Calculated properties

At the r²SCAN level, Fe$_{13}$Zn$_{3}$ (space group Amm2) shows a net magnetic moment μ of 2.13 Bohr magnetons per atom.

At the r²SCAN level, Y3Ni2Si2 (space group Pbcm) (remark: the magnetic order is undecided) shows a net magnetic moment μ of 0.10 Bohr magnetons per atom.

According to r2SCAN+rVV10, CaRh$_{2}$O$_{4}$ (space group Pnma) has a net magnetic moment μ of 0.00 Bohr magnetons per atom.

According to r²SCAN, BN (space group P6$_{3}$/mmc) has a net magnetic moment μ of 0.00 Bohr magnetons per atom.

According to HSE, Hf2MoO6 (space group Pbcn) has a net magnetic moment μ of 0.22 Bohr magnetons per atom.

According to r²SCAN, Nb$_{2}$Cu$_{2}$Be$_{15}$ (space group R-3m) has a net magnetic moment μ of 0.00 Bohr magnetons per atom.

According to r²SCAN, TlAsO$_{2}$ (space group Cc) has a net magnetic moment μ of 0.00 Bohr magnetons per atom.

According to r²SCAN, As$_{2}$O$_{5}$ (space group P2$_{1}$2$_{1}$2$_{1}$) has a net magnetic moment μ of 0.00 Bohr magnetons per atom.

According to r2SCAN+rVV10, cubic InN has a net magnetic moment μ of 0.00 Bohr magnetons per atom.

At the r²SCAN level, monazite-type TbPO$_{4}$ (remark: 4f moments left out) shows a net magnetic moment μ of 0.00 Bohr magnetons per atom.

According to r²SCAN, Fe$_{5}$Co$_{4}$Ge (space group R-3m) has a net magnetic moment μ of 2.00 Bohr magnetons per atom.

According to r²SCAN, Sr$_{4}$Nb$_{4}$O$_{11}$ (space group P4/mmm) has a net magnetic moment μ of 0.00 Bohr magnetons per atom.

At the r²SCAN level, BaCuScS3 (space group Cmcm) shows a net magnetic moment μ of 0.00 Bohr magnetons per atom.

At the r²SCAN level, NaPt$_{4}$Si$_{3}$ (space group P4/mmm) shows a net magnetic moment μ of 0.00 Bohr magnetons per atom.

At the r²SCAN level, beta-C$_{3}$N$_{4}$ shows a net magnetic moment μ of 0.00 Bohr magnetons per atom.

At the r2SCAN+U level, MgCrV(PO4)2F2 (space group P-1) shows a net magnetic moment μ of 0.00 Bohr magnetons per atom.